Computed values

Within DFT-PBE, Heusler FeNi2Si (Fm-3m) is found to have a net magnetic moment of 0.76 μB per atom.
orthorhombic ordered Ge0.25Si0.75C (Pmm2) was studied in r2SCAN+rVV10, where its lattice constant a equals 2.602 Å, its lattice constant b equals 2.853 Å, its lattice constant c equals 12.23 Å, its density equals 3.749 g/cm³, its mean distance to the nearest neighbour equals 1.868 Å and its shortest distance from C to its first shell of neighbours equals 1.559 Å.
trigonal Na2F (P-3m1) was studied in DFT-PBE (remark: without LO-TO splitting), where its highest zone-center phonon frequency equals 227 cm⁻¹.
Within DFT (LDA), ZrTiO4 (Cmmm) (+1% biaxial strain in the (001) plane) is found to have a hole mass (harmonic mean over directions) of 2.064 m_e.
orthorhombic ordered Cd0.5Zn0.5Bi2 (F222) was studied in PET-OMat-S (machine-learned potential), where its formation energy equals 0.12 eV per atom.
Within DFT-PBEsol, ZnSiN2 (R3m) (-0.8% biaxial strain in the (0001) plane) is found to have a lattice constant a of 3.034 Å, a lattice constant c of 15.56 Å, a density of 4.879 g/cm³, a mean distance to the nearest neighbour of 1.774 Å, a shortest distance from N to its first shell of neighbours of 1.651 Å and a longest distance from N to its first shell of neighbours of 2.089 Å.
Within r2SCAN+D3(BJ), trigonal In3GaSe3S (P3m1) is found to have a volume of 27.4 Å³ per atom.
monoclinic Li3AgC2O6 (C2/m) (pressure: 12 GPa) was studied in DFT-PBE, where its volume equals 9.0 Å³ per atom.
Within rev-vdW-DF2, tetragonal Zr2CTe2 (I4/mmm) (remark: doubtful) is found to have a density of states within about 0.2 eV of the Fermi level of 0.280 states/eV per atom.
Ba2TiSi2O8 (P4bm) (+1.5% biaxial strain in the (001) plane) was studied in MACE-MPA-0 (machine-learned potential), where its energy relative to the unstrained cell equals 4.575 meV/atom and its mean in-plane stress, positive in tension equals 3.172 GPa.
zinc-blende CdTe (F-43m) was studied in PBE+D3 (remark: doubtful: it includes the strain energy of another functional's geometry), where its energy relative to the rocksalt structure equals -103.0 meV/atom.
rhombohedral ordered AlSb0.5As0.5 (R3m) (biaxially strained by -0.8% in the (0001) plane) was studied in DFT-PBE, where its energy relative to the unstrained cell equals 1.370 meV/atom and its mean in-plane stress, positive in tension equals -1.011 GPa.
trigonal ordered Mo0.5W0.5Se2 (P-3m1) (-1.2% uniaxial strain parallel to [11-20]) was studied in MACE-MPA-0+D3(BJ) (machine-learned potential), where its energy relative to the unstrained cell equals 1.721 meV/atom and its uniaxial stress, positive in tension equals -2.286 GPa.
trigonal Cd3MgZn2O6 (P31m) (under uniaxial strain of +1% in the [11-20] direction, other dimensions fixed) was studied in DFT-r2SCAN, where its computed smallest direct gap equals 0.761 eV.
Within DFT (LDA), monoclinic NbPdSi2 (P21/m) (pressure: 6 GPa) is found to have a density of states within about 0.2 eV of the Fermi level of 0.386 states/eV per atom.
Within DFT-PBEsol, trigonal ordered HgS0.5Te0.5 (P3m1) (fixed Cd2STe cell) (remark: doubtful) is found to have an elastic constant C44 of 6.74 GPa, a Poisson's ratio (Hill average) of 0.427, a longitudinal speed of sound in a polycrystal of 2.831 km/s, a transverse speed of sound in a polycrystal of 1.010 km/s and an elastic Debye temperature of 110.9 K.